DFT results

PET-MAD-S 1.6 (machine-learned potential) run on CdHgS2 in R3m, +0.5% uniaxial strain along [11-20] finished: energy difference ΔE with respect to the unstrained lattice = 0.076 meV per atom, uniaxial normal stress (compression negative) = 0.186 GPa
GGA-PBE run on Pb7S6Se in C2/m finished: theoretical Eg = 0.48 eV